Computed values

Ca12Zn6In (space group Im-3) | r²SCAN | shear modulus 15.9 GPa | Young's modulus 39.9 GPa | Poisson ratio 0.26 | density 2.86 g/cm³ | hydrostatic bulk modulus 27.4 GPa | universal anisotropy index 0.01
VPdAl2 (space group P4/mmm) | r²SCAN | quadrupole coupling size (Pd) 109 MHz | highest NQR line (Pd) 32.8 MHz | field gradient Vzz (Al) -1.13 ×10²¹ V/m² | field gradient's asymmetry (Al) 0.00 | quadrupole coupling size (Al) 3.99 MHz | highest NQR line (Al) 1.20 MHz
skutterudite CeFe4As12 | r²SCAN | states at the Fermi level 0.071 per eV per atom
Sr2Cu5Ge3 (space group Ibam) | r²SCAN | volume 18.1 Å³ per atom
ZnInGa6 (space group P4/mmm) | r²SCAN | unscreened plasma energy of free electrons 10.34 eV | least unscreened plasma energy over polarisations 9.91 eV | lowest plasmon 13.19 eV | plasmonic quality −ε1/ε2 at 633 nm 3.1 | sunlight absorbed by an opaque piece 8 % | daylight through a 10 nm film 9 %
cesium tetragermanate (Cs2Ge4O9) (space group P6_3/m) | HSE06 | calculated least direct gap 4.82 eV | calculated band gap with spin-orbit coupling 4.67 eV
La4SiAs2 (space group I-42d) | r2SCAN+rVV10 | permittivity at 633 nm (ε1) 2.5 | permittivity at 633 nm (ε2) 8.3
K4TlPu3O12 (space group Fmmm) | r2SCAN shifted to the HSE06 gap | refractive index at long wavelengths 2.34 | electronic permittivity 5.47 | refractive index at 589 nm 2.50 | birefringence at long wavelengths 0.070 | birefringence at 589 nm 0.491 | onset of direct absorption at 1 per μm 1.66 eV
TlCoPuS3 (space group P2_1/m) | r²SCAN | sizes of spin moments (with spin-orbit coupling, Co) 1.90 μB | sizes of spin moments (with spin-orbit coupling, Pu) 4.23 μB
BaSr2Te3 (space group Immm) | r2SCAN+rVV10 | volume 39.1 Å³ per atom
Ti2Sn3O10 (space group Cmm2) | r²SCAN | hole mass (along a) 1.7 m_e | hole mass (along b) 1.7 m_e | hole mass (along c) 10 m_e
LaInSnBi (space group Pmmm), 119Sn Mössbauer spectrum | r2SCAN+rVV10 | isomer shift against CaSnO3 or SnO2 (Sn) 2.50 mm/s | quadrupole splitting (Sn) -1.71 mm/s | field gradient Vzz (Sn) 20.0 ×10²¹ V/m² | field gradient's asymmetry (Sn) 0.42
Li4Dy3YS8 (space group R-3m) | r2SCAN shifted to the HSE06 gap | refractive index at 589 nm (across c) 2.48 | refractive index at 589 nm (along c) 2.37
Ca2BiPtO6 (space group P2_1/c) | r²SCAN | elastic constant (C11) 201 GPa | elastic constant (C12) 129 GPa | elastic constant (C13) 84.4 GPa | elastic constant (C22) 249 GPa | elastic constant (C23) 91.1 GPa | elastic constant (C33) 223 GPa
SrMg30CoO32 (space group P4/mmm) | r2SCAN+U | magnetisation 0.057 T
K3Y3PaS8 (space group R-3m) | r2SCAN+rVV10 | electrons per atom (filled shells, K 3p) 6.0 | band centre from the valence band top (filled shells, K 3p) -14.81 eV | electrons per atom (filled shells, Y 4d) 1.7 | electrons per atom (filled shells, Pa 6d) 2.4 | electrons per atom (filled shells, Pa 5f) 1.8 | band centre from the valence band top (filled shells, Pa 5f) -1.33 eV
PtSi64 (space group P-43m) | r2SCAN with spin–orbit coupling | r2SCAN gap with the coupling 0.30 eV
K2Tl2MnCl6 (space group C2/m) | HSE06 | calculated least direct gap 4.43 eV | calculated band gap with spin-orbit coupling 4.12 eV
Yb2O2(CO3) (space group Cmcm) | r²SCAN | electron density of states mass 12 m_e | effective density of conduction states at 300 K 1e+21 per cm³ | distance to the next conduction band of its spin 0.01 eV | hole mass 8.8 m_e | hole density of states mass 5.2 m_e | effective density of valence states at 300 K 3e+20 per cm³
ZrPtGa2 (space group Cmcm) | r²SCAN | wavelength (dip in reflectance) 540 nm | reflectance (dip in reflectance) 49 %
Rb2NaAl2(PO4)3 (space group P21/c) | r²SCAN | mean Bader charge (Rb) 0.90 e | mean Bader charge (Na) 0.89 e | mean Bader charge (Al) 2.60 e | mean Bader charge (P) 3.89 e | mean Bader charge (O) -1.63 e
antimony oxysulfide (Sb2OS2) (space group Cmc2_1) | r2SCAN+rVV10 | nearest neighbours (Sb–O) 2.11 Å | nearest neighbours (Sb–S) 2.59 Å
Pd5Ag5Au2 (space group C2/m) | r²SCAN | elastic constant (C46) 0.4 GPa
neodymium carbodiimide (Nd2(CN2)3) (space group C2/m) | r²SCAN | mean electron effective mass 0.80 electron masses